Simulation summary

tetragonal MoAs (molybdenum monoarsenide) (space group P4/nmm) / DFT-r2SCAN / bulk resistivity × MFP, basal plane: 8.593 10⁻¹⁶ Ω m² / ρλ along the c-axis: 12.81 10⁻¹⁶ Ω m²